[r²SCAN] Ga-substituted Si3Ge (P-4m2, 3.12% of Ge atoms replaced, dopant density 3.8×10²⁰ cm⁻³), ordered alloy supercell, periodic charge-neutral doping, pristine r2SCAN lattice constants, SOC not included (remark: not checked against measurements): E_VBM − E_F = 0.184 eV, Fermi level position below the conduction band minimum = 0.701 eV
[ωB97X-D3(BJ)] gaseous MgFCl⁻, doublet, anion of: chlorofluoromagnesium: Hirshfeld charge of the magnesium atom = 0.02 e, Hirshfeld charge of the fluorine atom = -0.50 e, Hirshfeld charge of the chlorine atom = -0.52 e, Hirshfeld atomic spin population of magnesium = 0.91, Hirshfeld atomic spin population of fluorine = 0.03, Hirshfeld atomic spin population of chlorine = 0.06
[HSE06 on r²SCAN geometries] melt-quenched amorphous InGaZnO4 (quench rate 3 K/ps), O atom (bonded to 2 In and 2 Zn; 3.64 Å from the defect) at interstitial H (charge -1; as H on metal; nearest metals In at 1.9 Å, In at 2.0 Å, Ga at 2.7 Å, Ga at 2.8 Å and Zn at 3.0 Å) (remark: such values missed their lab check; a learned potential made the glass; usually not the lowest form at this charge): ¹⁷O quadrupole coupling C_Q (eQV_zz/h) = 3.98 MHz
[r²SCAN] Ti2AlC (P63/mmc), O migration by the interstitial mechanism (remark: not checked against measurements; reaching this path from the most stable site may cost more): migration barrier for 3D diffusion without ZPE correction = 4.50 eV, E_m (3D diffusion, with ZPE) = 4.51 eV
[r²SCAN+rVV10//rev-vdW-DF2] Ta(HBr)NBr2* → TaNBr2* + HBr* on the N-terminated ε-TaN(10-11) surface (remark: this method puts whole depositions too far uphill): energy change of the surface reaction, each species adsorbed on its own = -0.78 eV
[ωB97X-D3(BJ)] transition state of the gas-phase ligand exchange NbBr5 + SiH3N(CH3)2 → Nb(N(CH3)2)Br4 + SiH3Br, on the singlet potential energy surface: length of the developing silicon–bromine bond = 2.37 Å, Mayer bond order of the forming Si-Br bond = 0.77
[r²SCAN ΔSCF on r²SCAN+rVV10 geometries] hydroxylated monoclinic HfO2(-111), with 2.3 terminal OH and 2.3 bridging OH per nm², O atom (bonded to H and C, and to Hf of the surface; donating an H bond to O) of intact adsorbed MeOH, coverage 0.76 per nm² (remark: not checked against measurements): O 1s core-level shift relative to O bonded to H and C in gas-phase methanol = -1.11 eV, initial-state part of the O 1s shift (relative to O bonded to H and C in gaseous MeOH) = 0.98 eV, final-state (screening) part of the O 1s shift (relative to O bonded to H and C in gaseous MeOH) = -2.09 eV
[r²SCAN+rVV10] single Mg atom on freestanding h-BN monolayer with a 21.8° tilt grain boundary of pentagon-heptagon (5-7) pairs containing N-N bonds (remark: this method missed its lab check; the highest hop lies on one face, not in the crossing): transition-state energy relative to the isolated atom, for passage through the sheet = 1.54 eV, energy change on moving one Mg atom from the bulk to the transition state for crossing the sheet = 3.35 eV, energy relative to an adatom on the pristine sheet at the transition state for passing through = 1.68 eV
[ωB97M-V/C-PCM//B3LYP-D4] the aqueous cleavage of the Si-H bond of Si(GeH3)F2-H (a cluster model of SiGe) by HF, 3 further explicit waters, etchant at 1 mol/L, associative path (remark: this method missed its lab check; in ωB97M-V/SMD it lies below a neighboring minimum, so is no barrier from that side): free energy of TS1 (Si–F formation with H transfer) relative to the isolated reactants at 25 °C = 31.2 kJ mol⁻¹
[r²SCAN+rVV10] polar orthorhombic (Pca21) Hf0.5Zr0.5O2 with Ba on 3.12% of the cation sites and compensating vacancies on 1.56% of the O sites, (111) film at +2% biaxial strain, one quasi-random Zr16Hf15BaO63 cell: crystallographic density = 7.922 g/cm³, effective frequency of the polar phonons = 281 cm^-1
[DD-PBE0 on HSE06 geometries] InP, point defect Vac_In, charge -1, spin 1, about C2v symmetry, nucleus: P with 3 In at 2.56 Å, with the most spin, mean of 2 alike (remark: a lower, rearranged state exists; the ground state is unsure): Voronoi spin population of the atom = 0.677 electrons
[PBEsol] Cl substituting for Co at the coincidence interface of Si-terminated CoSi2(111) with Ta-terminated WC-type TaN(0001), one solute per 0.86 nm² of interface, lattice-matched at 7:12 surface cells with a 10.9° twist, mismatch strain of -2.2% and -2.2% taken up by TaN (remark: not checked against measurements; an idealized interface, with no sites tried inside the TaN; the solute relaxes over 1 Å off that site): E_seg at the most stable segregation site, relative to a substitutional site in bulk CoSi2 (negative if bound) = -0.59 eV
[scalar-relativistic Hartree-Fock] an isolated pair of neutral Ne and Zr atoms, lowest electronic state found, relative to the separate atoms (remark: not checked against measurements): interaction energy at a separation of 0.5 Å = 835.0 eV, interaction energy at a separation of 0.6 Å = 476.1 eV, interaction energy at a separation of 0.7 Å = 272.7 eV, interaction energy at a separation of 0.8 Å = 163.0 eV, interaction energy at a separation of 0.9 Å = 102.8 eV, interaction energy at a separation of 1 Å = 67.92 eV
[r²SCAN-D4/SMD//B3LYP-D4] cleavage of the Si–O bond by aqueous OH⁻ in the Si(OH)2F-OSiH3 cluster model of SiO2, no further explicit waters, etchant at 1 mol/L, associative path (remark: this method missed its lab check; with so few waters the separated reactants lie too high, so the etchant seems too reactive): relative Gibbs energy of the pre-reactive complex (25 °C, separated reactants as zero) = -73.5 kJ mol⁻¹, free energy of TS1 (Si–O formation with H transfer) relative to the isolated reactants at 25 °C = -18.4 kJ mol⁻¹, G(adduct intermediate) − G(separated reactants) at 25 °C = -85.3 kJ mol⁻¹, ΔG of TS2 vs. separated reactants (Si–O cleavage, 25 °C) = -46.1 kJ mol⁻¹, Gibbs free energy of the product complex relative to the separated reactants at 25 °C = -70.1 kJ mol⁻¹
[HISS] interstitial H near the a-Al2O3/a-InGaZnO4 interface, 5.2 Å inside a-Al2O3 from interface 2, coordinated by 1 O (q = +1) or 3 Al (q = -1) (remark: one site in one model; one charge is only metastable; its depth differs with its charge; the same calculation in HSE06 missed its lab check): +1/-1 CTL referenced to the VBM of amorphous InGaZnO4 = 4.51 eV
[HISS + transition-state theory with r²SCAN prefactors] O vacancy in amorphous In–Ga–O with a cation ratio In:Ga of 3:1, N = 180 atoms, sample 7 (remark: a learned potential made the glass; not checked against measurements): diffusion activation energy of the defect (charge state +2, 100–400 °C) = 1.61 eV, log10 of the frequency factor D_0 for diffusion in cm²/s, charge +2, 100–400 °C = -2.7
[harmonic transition-state theory on rev-vdW-DF2] surface step [AlH2(acac)]_ads → [AlH2]_ads + [acac]_ads on the Al/Rh-terminated (110) facet of RhAl, acac: acetylacetonate (remark: this method missed its lab check on barriers; the barrier may be too low, as DFT didn't follow the whole path): base-10 logarithm of the forward reaction rate constant in s⁻¹ at 200 °C = -25.0, base-10 logarithm of the forward reaction rate constant in s⁻¹ at 300 °C = -18.3, base-10 logarithm of the forward reaction rate constant in s⁻¹ at 400 °C = -13.6, log10 k_b (s⁻¹ per site, unit coverages) at 300 °C = -4.6, log10 of the reaction probability per incident gas molecule at 300 °C = -8.5
[RPBE//rev-vdW-DF2] *RuO3(OH) → *RuO4 + *H over Ru(0001) (remark: this method puts whole depositions too far uphill): energy change of the surface reaction, each species adsorbed on its own = -0.01 eV
[LC-ωPBE-D3(BJ)/SMD//B3LYP-D4] aqueous-phase scission of the Si-C linkage by HF2⁻ in the SiF3-CH3 cluster representing an organosilicate low-κ dielectric, extra explicit waters: 6, etchant: 1 M, mechanism: associative (remark: this method missed its lab check; no saddle was found, so a constrained structure stands in for it): free energy of TS1 (Si–F formation with H transfer) relative to the isolated reactants at 25 °C = 41.5 kJ mol⁻¹
[r²SCAN] non-crystalline In–Ga–Zn oxide with [In]:[Ga]:[Zn] = 3:1:1, O atom (neighbours In at 2.12 Å (which has 6 O), In at 2.13 Å (6 O), In at 2.14 Å (4 O); 2.59 Å from the defect) at interstitial H (charge -1; as H on metal; nearest metals In at 1.8 Å, Ga at 1.9 Å, In at 2.8 Å, In at 3.0 Å and In at 3.2 Å) (remark: such values missed their lab check; a learned potential made the glass; usually not the lowest form at this charge): ¹⁷O quadrupole coupling C_Q (eQV_zz/h) = 4.68 MHz, EFG asymmetry parameter η = 0.33
[transition-state theory on ωB97M-V//r²SCAN+rVV10 with a CCSD(T) cluster correction] amorphous SiO2 with a surface OH concentration of 4.1 per nm², reaction O-H* + (O)2GaEt* → (O)3Ga* + C2H6 (later ligand exchange; following O-H* + GaEt3 → O-GaEt2* + C2H6 and then O-H* + O-GaEt2* → (O)2GaEt* + C2H6; the grafted Ga is bonded to two O of the surface), surface cell area 1.45 nm² (remark: r2SCAN+rVV10 missed its lab check on barriers; may be largely strain; one patch of a glass that a learned potential made): log10 of k in 1/s for the activated step at a temperature of 100 °C = -13.5, log10 of k in 1/s for the activated step at a temperature of 200 °C = -8.0, log10 of k in 1/s for the activated step at a temperature of 300 °C = -4.5, log10 of k in 1/s for the activated step at a temperature of 400 °C = -2.0
[r²SCAN] HfZrO4 (Pc), C on O's site next to N on O's site, polar orthorhombic phase, Hf and Zr in alternate (001) planes, charge +1, on the O site with 2 Hf at 2.12 to 2.24 Å and 2 Zr at 2.15 to 2.26 Å and the O site with 2 Hf at 2.13 to 2.25 Å and 2 Zr at 2.13 to 2.26 Å, atom: C with 1 N at 1.32 Å, 2 Zr at 2.20 to 2.23 Å and 2 Hf at 2.52 to 2.88 Å, part of the defect: ground-state q_Bader(C) = -0.14 e
[harmonic transition-state theory on optB88-vdW//rev-vdW-DF2] bimolecular surface reaction of Al(CH3)3 and MoF6 adsorbates to Al(CH3)3F and MoF5 adsorbates on the (110) face of molybdenum (remark: the same calculation in rev-vdW-DF2 missed its lab check on barriers; only an estimate, as no saddle converged): log10 k_b (s⁻¹ per site, unit coverages) at 300 °C = -1.3
[HSE06] one F atom replacing one O atom in amorphous In-Ga-Zn oxide (In:Ga:Zn atomic ratio 1:3:2), Fermi level at E_c, reference states 1/2 F2 and 1/2 O2, first shell of the O site before defect formation: Ga 1.85 Å, In 2.06 Å, In 2.12 Å, Zn 2.47 Å (remark: a learned potential made the glass; not checked against measurements; one site in one model): energy required to form the defect in charge state +1 = -0.19 eV
[ωB97X-D3(BJ)] gas-phase reaction HfCl4 + Si(OH)(CH3)(OSiH3)2 → Hf(OSi(CH3)(OSiH3)2)Cl3 + HCl, second reactant: a molecular model of a silanol beside a methyl; surface modeled: a low-k organosilicate: reaction entropy ΔS_r (298 K, 1 bar) = -46.3 J/(mol K), zero-point energy correction to the reaction enthalpy = -7.1 kJ mol⁻¹
[r²SCAN] AlCTa2 MAX phase (P6_3/mmc), r²SCAN geometry: ρλ along the a axis at constant λ = 10.2 ×10⁻¹⁶ Ω m², ρ₀λ product along c (constant mean free path approximation) = 46.1 ×10⁻¹⁶ Ω m², ρ×λ figure of merit (constant mean free path, from the isotropic average of the conductivity tensor) = 13.8 ×10⁻¹⁶ Ω m²
[transition-state theory on r²SCAN+rVV10] amorphous Si3N4 with 4.3×10¹⁴ cm⁻² NH2 and 4.3×10¹⁴ cm⁻² NH, reaction benzotriazole → C6H4N3* + H* (by N-H scission, opening one of the surface's Si-N bonds), lateral cell area 1.16 nm², under 10 Pa of gas (remark: this method missed its lab check on sticking probabilities; its edge-sharing tetrahedra may be unusually reactive; one patch of a glass that a learned potential made; the product can fall back, so it assumes a further step that takes 1 s; the slab has a lower form; with estimated vibrations): log10 of the net rate per site in s⁻¹ at 150 °C, for this reaction in the absence of competing ones = -4.0, log10 of the net rate per site in s⁻¹ at 250 °C, for this reaction in the absence of competing ones = -5.8, log10 of the net rate per site in s⁻¹ at 350 °C, for this reaction in the absence of competing ones = -6.9, log10 of the net rate per site in s⁻¹ at 450 °C, for this reaction in the absence of competing ones = -7.8
[PBEsol] gadolinium-doped ZrO2 in the polar Pca2_1 phase, Gd on 6.25% of cation sites with compensating V_O on 1.56% of O sites, (111) epitaxial film, biaxial strain of -2%, alloy modelled by one Zr30Gd2O63 SQS, spatially uniform switching via a tetragonal structure (remark: the same calculation in r2SCAN+rVV10 missed its lab check; the polar phase is strongly distorted; real films switch at far lower fields): E_c,int from the path's maximum slope, forward direction = 8.4 MV/cm, E_c,int from the path's maximum slope, backward direction = 5.1 MV/cm
[PBE0-D3(BJ)//ωB97X-D3(BJ)] gas-phase dissociative electron attachment e⁻ + Cu(acac)(SMe2) → Cu(SMe2)⁻ (as loosely held pieces) + acac, acac: acetylacetonato (remark: not checked against measurements; a ground state's spin is unsure): thermochemical threshold at 0 K = 3.23 eV
[B3LYP-D4/C-PCM] the first transition state in the aqueous cleavage of the Si-O bond of Si(OH)2-O in the ring Si(OH)2O(Si(OH)2O)3 (a cluster model of SiO2) by F⁻, 3 further explicit waters, etchant at 1 mol/L, associative path; at this point: Si-F forms: Si–O(leaving group) distance = 1.633 Å, unsigned wavenumber of the imaginary mode = 184 cm^-1, r(Si–F, forming) = 2.141 Å, angle between the incoming and leaving groups at the reaction center = 84 °
[PBE0-D3(BJ)//ωB97X-D3(BJ)] reaction SiH2=NH(g) → SiHNH(g) + H(g), parent molecule: silanimine (remark: not checked against measurements): bond strength (BDE, 0 K) = 3.24 eV
[PBEsol] Si(001)-2×1 with adsorbed H on all spectator sites, band of the antisymmetric B-H stretch of BH2 bonded to Ge and Si (one mode per cell) at the reacting site after the step BH3(g) → BH2* + H* (at the two atoms of one dimer (bare Si and bare Ge)), 2.4 nm² supercell (remark: not checked against measurements; the product may have lower forms): infrared intensity per cell for polarization perpendicular to the surface = 0.0 km/mol